Si vacancy near the SiO₂/SiC (4H) interface on the polar faces, structure model 3, Si-face 4H-SiC (0001) with SiO₂, interface 1, site 0.6 Å inside the 4H-SiC bonded to 3 C atoms and 1 O atoms by HSE06 (remark: one site in one model; the defect moves or rebonds away from this site; this method missed its lab check) -> isotropic C-13 hyperfine coupling of the atom with the most spin at charge state 0 220.1 MHz